Calculated properties

r2SCAN+rVV10 gives the ligand transfer O* + SiF4 → O-SiF3* + F*, which hands F to a top Mg atom (originally bonded to 5 O) on MgO(100) at zero adsorbate coverage (surface unit cell of 1.41 nm²) (remark: not checked against measurements) an E_ads of the reactant prior to reaction (more negative = stronger binding) of -1.94 eV.

PBEsol on HSE06 geometries predicts that a mercury-on-tin substitution (Hg(Sn)) in rutile SnO₂ [P4₂/mnm] (charge 0, spin 1, about D2h symmetry, nucleus: O with 2 Sn at 2.04 Å and 1 Hg at 2.13 Å, 2.13 Å from the atom with the most spin, mean of 2 alike) has a ¹⁷O isotropic hyperfine coupling constant of -31.4 MHz, a ¹⁷O anisotropic hfi parameter (A∥ − a)/2 of -15.0 MHz, an e²qQ/h for ¹⁷O of 8.24 MHz and a Voronoi spin population of the atom of 0.187 electrons.

r2SCAN+rVV10 predicts that the band of the N-H stretch of hydrogen-bonded NH bonded to two Si (the lower in wavenumber of 2 such; one mode per cell) at the reacting site after the step N-H* + SiCl4 → N-SiCl3* + HCl on β-Si3N4(0001) with 6.0 NH2 and 6.0 NH per nm² (1.5 nm² cell) (remark: the product may have lower forms) has an average interatomic distance in the bonds that stretch of 1.042 angstrom, a bond-projected interatomic force constant in Cartesian coordinates of 29.7 eV/Å² and a d(H···N) of 1.78 angstrom.

LAK on r2SCAN geometries gives a Zn atom (bonded to 4 O at 1.94 to 2.12 Å) in amorphous oxide with a metal composition of In:Ga:Zn = 3:2:1 (non-defective cell, melt-quench realization 3) (remark: such values missed their lab check; a learned potential made the glass; the sign means little, as η is near 1) a ⁶⁷Zn quadrupolar coupling constant C_Q of -24.5 MHz.

PBEsol (partly with r2SCAN force constants) + T-matrix and Boltzmann transport predicts that Cl on O's site in alpha-Ga2O3 [R-3c] (charge +1, no free-carrier scattering, 1e20 defects/cm³, averaged over directions) (remark: the same calculation in r2SCAN missed its lab check on dopants that give free carriers; the defect's scattering is probably a little low) has a relative decrease in lattice thermal conductivity κL at room temperature of 9.0 % and a defect-induced thermal resistivity at room temperature of 6.5 m K/kW.

r2SCAN+rVV10 gives the band of the symmetric Rh-C stretch of CH bonded to two C and Rh (mixed with the skeletal bend at CH bonded to two C and Rh; 2 modes per cell) at the reacting site before the step C5H5* + H* → CpH (earlier: CpH dissociates at a bond to H) on bare rhodium (111) substrate (1.0 nm² supercell) an average interatomic distance in the bonds that stretch of 2.186 angstrom, a bond-projected interatomic force constant in Cartesian coordinates of 3.4 eV/Å² and a weight of the assigned motion in the band of 52 %.

r2SCAN+rVV10 gives the band of the antisymmetric Hf-O stretch of OH bonded to two Hf (one mode per cell) at the reacting site after the step O-H* + O-MoO2Cl* → (O)2MoO2* + HCl (earlier: MoO2Cl2 binds at O-H and loses Cl as HCl) on hydroxylated monoclinic HfO₂(001) (bridging OH density 7.6 nm⁻²) (1.1 nm² supercell) (remark: such values missed their lab check in r2SCAN+rVV10; the product may have lower forms; less sure, as it couples to atoms that were held) a harmonic frequency of 602 1/cm and a harmonic band position after H → D exchange of 612 1/cm.

r2SCAN with semicore states predicts that a Zn atom (bonded to 4 O at 1.98 to 2.01 Å) in amorphous In-Ga-Zn oxide (In:Ga:Zn = 1:2:1) (defect-free, quenched sample 6) (remark: such values missed their lab check; a learned potential made the glass) has a ⁶⁷Zn quadrupolar coupling constant C_Q of 27.2 MHz.

LAK on r2SCAN geometries gives a Zn atom (neighbours O at 1.93, 1.95, 1.97 and 2.07 Å; nearest metal Zn at 2.71 Å; 3.67 Å from the defect) at an O vacancy holding one H (charge 0; as H on metal; the missing O was bonded to 4 Zn; nearest metals Zn at 1.8 Å, Zn at 1.9 Å, Zn at 2.1 Å, Zn at 2.4 Å and Zn at 3.6 Å) in gallium zinc oxide (amorphous, 1 Ga per 5 Zn) (remark: a learned potential made the glass; this form is never the stable one in HSE06) a l = 0 component of the spin population in the atom's PAW augmentation sphere of 0.003 electrons, an α minus β p-electron population in the atom's PAW sphere of 0.002 electrons and a d-orbital spin population in the atom's PAW sphere of 0.001 electrons.

PBEsol + non-self-consistent spin-orbit coupling on rescaled r2SCAN geometries gives a freestanding 0.39-nm-thick (0001)-oriented thin film of Al₃Ir [P6₃/mmc] (atomic layers: 3, termination: Al on both faces, as-cut spacing to next Al/Ir layer: 1.32 Å) (remark: run without spin, though it may be magnetic) a density of states at the Fermi level of 1.98 states/(eV atom).

DFT (r2SCAN) gives C on O's site next to Si on Hf's site in HfZrO4 [Pc] (polar orthorhombic phase, Hf and Zr in alternate (001) planes, charge -2, at a 4-fold site of O, C1 symmetry, atom: the defect's Si, with 3 O and 1 C as neighbours) (remark: the structure may be metastable in r2SCAN) an on-site IFC along the stiffest principal axis (rest of the lattice fixed) of 35.9 eV/Å², an intermediate principal value of the onsite force-constant tensor Φii (all other atoms clamped) of 30.8 eV/Å² and a smallest eigenvalue of the on-site force-constant matrix with all other atoms held fixed of 25.2 eV/Å².

ωB97M-V/SMD//B3LYP-D4 gives scission of the Si–N bond of SiF₂–NH in the SiNx ring cluster SiF₂NH(SiH₂NH) by HF accompanied by H₃O⁺ in aqueous solution (microsolvated by 3 additional H2O, c(preassociated etchant) = 1 mol/L, associative path) (remark: this method missed its lab check; rough, as its top isn't a saddle; ωB97M-V's Si-N barriers are far below those from measured etch rates) a gas-phase electronic contribution to ΔG‡ at 25 °C of -98.2 kJ mol⁻¹, a continuum solvation correction ΔΔG_solv to the free-energy barrier at 25 °C of 63.4 kJ mol⁻¹, a ΔZPE term of the free-energy barrier ΔG‡ at 25 °C of 12.8 kJ mol⁻¹, a ΔH_therm contribution to ΔG‡(25 °C) of 3.8 kJ mol⁻¹ and an activation entropy term −TΔS‡ at 25 °C of 45.4 kJ mol⁻¹.

DD-r2SCAN predicts that a magnesium-on-germanium substitution (Mg(Ge)) in alpha-quartz GeO₂ [P3₁21] (total spin moment of 0 μB in the 0 charge state and 1 μB in the -1 charge state, with a metastable structure in the 0 charge state) (remark: it has rearranged away from the named sites; a lower electronic state was found; one vibration describes it poorly; such barriers missed their lab check, and real ones can be far lower) has a hole capture barrier Eb (classical, CCD, initial charge state q = -1) of 0.02 eV.

DFT-PBEsol gives Si diffusion along the Σ3 (112)[1-10] symmetric tilt grain boundary in fcc Cu (remark: the same calculation in r2SCAN missed its lab check) an energy of substitutional Si relative to the lowest-energy Si configuration there of 0.00 eV, an E(Si_Cu + V_Cu pair) − E(most stable Si state there) of 0.74 eV and a relative energy of the Si interstitial or interstitialcy, referenced to the most stable Si state there of 1.10 eV.

hybrid DFT (HSE06) gives N on S's site next to Re on Mo's site in 2H-MoS2 [P63/mmc] (2H polytype, at the measured lattice, charge 0, Cs symmetry, local vibrational mode: the highest of 4) a harmonic vibrational frequency of 598 1/cm.

transition-state theory on r2SCAN+rVV10 predicts that the ligand transfer O* + SOF2 → O-SOF* + F*, which hands F to a top In atom (originally bonded to 5 O) on adsorbate-free In₂O₃(111) (bixbyite) (surface unit cell of 1.78 nm²) (remark: not checked against measurements; a higher saddle may lie on the way) has a log10 of the rate per empty site in s⁻¹ for gas-phase reactant at 1 Torr crossing the barrier at 250 °C of 1.6 and a log10 of the rate per empty site in s⁻¹ for gas-phase reactant at 1 Torr crossing the barrier at 350 °C of 1.5.

PBE0-D3(BJ)//ωB97X-D3(BJ) (ωB97X-V for some structures) gives WOF₄ + SiHCl₃ → WO(SiCl₃)F₃ + HF (silylation, gas phase) (remark: not checked against measurements) a 298 K activation enthalpy for the singlet channel measured from the separated-reactant asymptote of 190.2 kJ mol⁻¹.

ωB97X-D3(BJ) predicts that the gas-phase ligand exchange Rh(EtCp)(chd) + AlH3 → RhH(chd) + AlH2(EtCp) (chd: 1,3-cyclohexadiene) has a reacting Rh-C bond length in reactant 1 of 2.21 angstrom, a Mayer bond order (MBO) of the reactive Rh–C bond in the first reactant of 1.84, a Hirshfeld partial charge on the Rh atom of the first reactant of 0.33 e, a length of the reacting Al–H bond in the second reactant of 1.59 angstrom, a MBO(Al–H) for the reacting bond in the second reactant of 0.95 and a Hirshfeld charge on Al in the second reactant of 0.49 e.

vdW-DF2 gives CO₂ on θ-TaN(0001) with a full NH layer in place of the next N layer (undissociated, 1.12 molecules/nm²) (remark: not checked against measurements; an idealized termination) an energy of adsorption, negative when adsorption is favorable of -0.18 eV.

ωB97M-V/SMD//B3LYP-D4 predicts that wet etching of the Si-C bond of SiF₃-CH=CH₂ by HF₂⁻ (cluster for a low-k film before or after plasma treatment) (microsolvated by 3 extra waters, 1 mol/L etchant, associative route) (remark: this method missed its lab check) has a gas-phase electronic contribution to ΔG‡ at 25 °C of 184.1 kJ mol⁻¹, a continuum solvation correction ΔΔG_solv to the free-energy barrier at 25 °C of -97.0 kJ mol⁻¹, a ΔZPE term of the free-energy barrier ΔG‡ at 25 °C of -9.7 kJ mol⁻¹, a ΔH_therm contribution to ΔG‡(25 °C) of -3.1 kJ mol⁻¹ and an activation entropy term −TΔS‡ at 25 °C of 9.9 kJ mol⁻¹.

HSE06 + transition-state theory with r2SCAN prefactors gives oxygen vacancy in amorphous In–Y–O (In:Y = 5:1) (site mean) (remark: a learned potential made the glass; not checked against measurements) a log10 k_hop(100 °C) in s⁻¹, minimum-Em vacancy jump, vacancy charge +2 of 4.0, a log10 k_hop(250 °C) in s⁻¹, minimum-Em vacancy jump, vacancy charge +2 of 6.6 and a log10 k_hop(400 °C) in s⁻¹, minimum-Em vacancy jump, vacancy charge +2 of 8.0.

RPBE//rev-vdW-DF2 predicts that WOCl₄(ads) → WCl₄(ads) + O(ads) on Si-terminated tetragonal WSi₂(112), N(CH₃)₂-precovered at 3.2 nm⁻² (1.24 nm² surface supercell) (remark: the barrier may be far too high, as the path may not begin at the reactant's lowest pose; the surface itself rearranges; the path may rise further; only an estimate, as no saddle converged; the reactant is unbound in this method, so this means little) has an activation barrier relative to the adsorbed reactant of 0.96 eV.

hybrid DFT (HSE06) gives a complex of a calcium-on-aluminum substitution and a hafnium-on-aluminum substitution (Ca(Al)–Hf(Al)) in corundum (Al₂O₃) (charge -1, spin 1/2, about C3 symmetry, nucleus: Hf with 6 O at 2.06 to 2.13 Å, part of the defect and with the most spin) (remark: hardly checked against measurements for such a metal; the orbital term is left out, and may be large; the isotropic part lacks core polarization) a principal component of A(¹⁷⁷Hf) with the smallest absolute value of 35.9 MHz, a hafnium-177 hyperfine interaction tensor eigenvalue with the middle absolute value of 35.9 MHz and a largest-magnitude principal value of the ¹⁷⁷Hf hyperfine tensor of 71.3 MHz.

DFT (r2SCAN) predicts that polar orthorhombic (Pca21) HfO₂ with Y on 3.12% of the cation sites and P on 3.12% of the cation sites (mechanically free, single Hf₃₀YPO₆₄ SQS, monodomain, long axis as 1, polarization as 3, sign of P taken from the fluorite reference) (remark: not checked against measurements) has a C44 of 89 GPa, a C55 of 77 GPa and a C66 of 118 GPa.

hybrid DFT (HSE06) gives an extra iron atom in an interstitial position near the (001) Si/SiO₂ boundary (atomistic model 2) (1.5 Å on the Si side of interface 1, coordinated by 4 O at charge +2 and by 6 Si at charge -2) (remark: one site in one model; shallow levels aren't counted; includes a wider rearrangement of the stack; the defect moves or rebonds away from this site; a charge may be bound only by the small cell; its depth differs with its charge) a ground-state charge state in the p-type limit (EF at the Si VBM) of 2 e and a defect charge state with the Fermi level at the Si conduction band edge of 0.00 e.

B3LYP-D4/C-PCM with 12 explicit outer waters predicts that the [Zr(C₆H₅O)(OH)(H₂O)₆]²⁺ complex in water (dodecahedral, singlet, ligand bound by 1 phenolic O; ligand, in any protonation state: phenolate) has an average Zr–O_phenol distance of 2.043 angstrom, an average Zr–OH bond length of 2.059 angstrom, a d_avg(Zr–OH₂) of 2.308 angstrom, a no. of H-bonds donated to outer H₂O of 11 and a total number of HBs accepted from the outer solvating waters of 3.

HSE06 ΔSCF on r2SCAN+rVV10 geometries predicts that a Cl atom (in BCl2; bonded to B, and to Zn of the surface) of reacted BCl3 (split into BCl2 (on O and Zn) and Cl (on Zn)) on clean wz-ZnO(10-10) surface (coverage 0.75 × 10¹⁴ cm⁻²) (remark: its lab check passed, but had no case like this; other products may be lower) has a binding energy Eb of the chlorine 2p3/2 level with respect to the vacuum level of the surface without adsorbates (calibrated to one measured line) of 206.07 eV.

r2SCAN on r2SCAN+rVV10 geometries predicts that the reaction In-O + NH3 → In-NH2 + H-O of one molecule with one In-O bond in InGaZnO₄ in non-crystalline form (minimum from a search over such bonds) (remark: barely checked against measurements; a learned potential made the glass; probably about 0.2 eV too low, to judge by coupled cluster on molecules; the search is unsure in glasses with a metal) has a ΔE‡ (relative to the separated gas molecule and glass) of 1.02 eV.

DFT (r2SCAN) predicts that an O atom (bonded to 4 Zn; 3.70 Å from the defect) at an O vacancy (charge 0; the missing O was bonded to 1 In and 3 Zn; nearest metals Zn at 1.5 Å, Zn at 2.0 Å, Zn at 2.4 Å, In at 2.5 Å and Zn at 3.1 Å) in indium zinc oxide (amorphous, 1 In per 5 Zn) (remark: such values missed their lab check; a learned potential made the glass) has a ¹⁷O QCC (C_Q) of -2.57 MHz and an electric field gradient asymmetry parameter of 0.48.

LAK on r2SCAN geometries predicts that c-Ge (Fd-3m) at a substitutional V doping level of 3.4×10²⁰ cm⁻³ (atomic fraction 0.781%) (periodic neutral impurities, r2SCAN lattice of the undoped host, spin-orbit coupling neglected, conduction band minimum taken at the L point) (remark: not checked against measurements) has a band velocity at the Fermi surface normalized to the undoped band's (corrected for the dopant array's band folding) of 0.87, a band-unfolding weight on the Fermi surface of 91 %, a contribution of vanadium orbitals to the band on the Fermi surface (FS) of 6.2 % and a replaced-atom character of the undoped band at the Fermi surface of 0.8 %.

binary-encounter-Bethe (BEB) theory on G0W0 levels//ωB97X-D3(BJ) gives gaseous YCl2(NMe2) (name: dichloro(dimethylamido)yttrium) (remark: not checked against measurements) a peak electron-impact TICS of 20.1 Å² and a position of the maximum in the electron ionisation cross-section of 70 eV.

DFT (r2SCAN) predicts that cleavage through a sheet of Au on Ru sites in the (0001) plane of Ru [P63/mmc] (3.95 Au per nm² or 1 per 4 primitive cells of the plane, neutral cell, cut between atomic planes 2.13 Å apart) (remark: not checked against measurements) has an energy per unit cross-sectional area to cleave into two relaxed surfaces of 4.64 J/m2.